Calculated properties

Calculations on Si: silicon with 2 C, 1 Ge and 1 H added, and 1 Si removed, in charge state −1, structure 1e8a7c with PBEsol yield an E_rel (start = 0) of -0.55 eV.